TiTa2Mo3 in P4/mmm, tetragonal, neutral titanium monovacancy (V_{Ti}), 24-atom cell, from the pure elements by DFT (r2SCAN) -> energy of formation 4.1 eV
In5Al3N8 in Pm, monoclinic, neutral indium monovacancy (V_{In}) (site 1 of 4), 32-atom cell, from the pure elements by r2SCAN+D4 (remark: doubtful: it includes the strain energy of another functional's geometry) -> energy of formation 6.2 eV
RuPt14Pd in P4/mmm, tetragonal, neutral palladium antisite on the platinum site (Pd_{Pt}) (site 5 of 5), 32-atom cell, from the pure elements by hybrid DFT (HSE06) (remark: doubtful: it includes the strain energy of another functional's geometry) -> energy of formation 0.0 eV
La10Sn3Sb3 in P-62m, hexagonal, neutral lanthanum monovacancy (V_{La}) (next to 10 La, 3 Sb and 2 Sn), 32-atom cell, from the pure elements by r2SCAN-L (remark: doubtful: it includes the strain energy of another functional's geometry) -> energy of formation 2.3 eV